Compound & Symmetry & Theory & Bulk modulus K [GPa] \\
\hline
Sn(CN2)2 & Pbcn & r2SCAN+rVV10 & 46 \\
WRuB4 & P-6m2 & r2SCAN meta-GGA & 315 \\
CsSc12Si2Te12 & P21/m & r2SCAN+rVV10 & 43 \\
Zr5Pd5Cu2Au8 & P2/c & r2SCAN meta-GGA & 163 \\
vanadium(II) sulfide & P1 & r2SCAN+rVV10 & 86 \\
Ni7AlP & Pmmm & DFT-LDA & 232 \\
SrMnSeO6 & P312 & r2SCAN+U & 118 \\
Y4C3 & I-43d & r2SCAN+rVV10 & 86 \\
Ni3Ge2 & Pnma & r2SCAN meta-GGA & 173 \\
Ti9Ta11Ge8C16 & R-3m & r2SCAN meta-GGA & 218 \\
Ag2Te4O11 & Pmmn & r2SCAN meta-GGA & 80 \\
La32RuBi15Sb16 & Pm-3m & r2SCAN+rVV10 & 56 \\
Ti13Si3B20 & P-6m2 & GGA-PBEsol & 229 \\
Hf2V4Al3C3 & C2/c & r2SCAN meta-GGA & 178 \\
HfGa & Cmcm & GGA-PBEsol & 134 \\
K2ZnZrSe3S & Cm & r2SCAN+rVV10 & 42 \\